Calculated properties

Calculations on an H atom (of a hydroxyl; nearest O at 0.990 and 1.66 Å; its O has Zn at 2.01 Å (which has 4 O), Ga at 2.09 Å (5 O), In at 2.25 Å (6 O)) at interstitial H (charge -1; as a hydroxyl; nearest metals Zn at 2.4 Å, Ga at 2.4 Å, Ga at 2.5 Å, Ga at 2.6 Å and In at 2.7 Å) in low-density amorphous structure of InGaZnO4 at 5.53 grams per cubic centimetre with LAK on r2SCAN geometries (remark: such values missed their lab check, which had only other elements; a learned potential made the glass; metals trap two of the electrons, and in HSE06 such forms are almost never as stable as charge +1; includes a lasting rearrangement of the glass) yield a ²H quadrupole coupling constant C_Q of 0.206 MHz and a quadrupolar asymmetry of 0.05.